Simulation summary

crystal & symmetry & method & result \\
\hline
InBaSi & Imma & DFT (r2SCAN) & second-order elastic constant C11 66.2 GPa; second-order elastic constant C12 31.5 GPa; second-order elastic constant C13 20.9 GPa; second-order elastic constant C22 82.5 GPa; second-order elastic constant C23 21.5 GPa; second-order elastic constant C33 94.1 GPa \\
ZnHfO3 & R-3c & DFT (r2SCAN) & second-order elastic constant C11 371 GPa; second-order elastic constant C12 187 GPa; second-order elastic constant C13 135 GPa; second-order elastic constant C33 242 GPa; second-order elastic constant C44 93.4 GPa; second-order elastic constant C14 -11.9 GPa \\
Ir₆NbTa & P4/mmm & DFT (r2SCAN) & second-order elastic constant C11 678 GPa; second-order elastic constant C12 133 GPa; second-order elastic constant C13 229 GPa; second-order elastic constant C33 579 GPa; second-order elastic constant C44 271 GPa; second-order elastic constant C66 174 GPa \\
SnK₄Sb₂F₁₄ & P1̄ & DFT (r2SCAN) & second-order elastic constant C11 52.7 GPa; second-order elastic constant C12 19.0 GPa; second-order elastic constant C13 19.6 GPa; second-order elastic constant C22 45.8 GPa; second-order elastic constant C23 17.5 GPa; second-order elastic constant C33 42.7 GPa \\